{"formula": "Ni3Si", "sg": "Fm-3m", "xc": "PBE", "formation energy from the elements [eV per atom]": -0.37, "measured": "Ni3Si (Pm-3m): formation enthalpy = -149.1 kJ/mol (298 K)"}
{"formula": "wolframite-type GaTaO4", "sg": "P2/c", "xc": "LDA", "remark": "doubtful: it includes the strain energy of another functional's geometry", "formation energy from the elements [eV per atom]": -2.79}
{"formula": "ordered Sn0.625Ge0.375", "sg": "Cm", "case": "Cm order with 75% unlike pairs", "xc": "r2SCAN", "formation energy from the elements [eV per atom]": 0.06}
{"formula": "HfMoSi4", "sg": "F222", "xc": "PBE", "remark": "doubtful: it includes the strain energy of another functional's geometry", "formation energy from the elements [eV per atom]": -0.42}
{"formula": "Al2CaHfO6", "sg": "R32", "xc": "r2SCAN", "formation energy from the elements [eV per atom]": -3.34}
{"formula": "NbSe2SnTe2", "sg": "P3m1", "xc": "rev-vdW-DF2", "formation energy from the elements [eV per atom]": -0.30}
{"formula": "Cd4EuPd", "sg": "Cmcm", "xc": "PBE+U", "formation energy from the elements [eV per atom]": -0.34}
{"formula": "MoN3Ti2", "sg": "P-3m1", "xc": "PBEsol", "remark": "doubtful: it includes the strain energy of another functional's geometry", "formation energy from the elements [eV per atom]": -1.64}
{"formula": "Br3Cs2I3Sn", "sg": "R3m", "xc": "TPSS", "formation energy from the elements [eV per atom]": -1.21}
{"formula": "hexagonal InNi2", "sg": "P6_3/mmc", "xc": "vdW-DF", "remark": "doubtful: it includes the strain energy of another functional's geometry", "formation energy from the elements [eV per atom]": 0.10}
{"formula": "Cd6S5Se", "sg": "Cm", "xc": "PBEsol", "formation energy from the elements [eV per atom]": -0.61}
{"formula": "GeO3Zn2", "sg": "P6_3mc", "xc": "r2SCAN", "formation energy from the elements [eV per atom]": -1.24}